DFT results

Crystal, Symmetry, System, Method, Remark, Result
SrPd4Si2, P42/mnm, -, mTASK, -, DOS near E_F (about ±0.4 eV) 0.400 states/eV per atom
rhombohedral Ti2TaNbC3, R3m, "neutral Nb self-interstitial, 28 atoms per supercell, pure elements as reference", WC, doubtful: it includes the strain energy of another functional's geometry, formation energy E_f 4.83 eV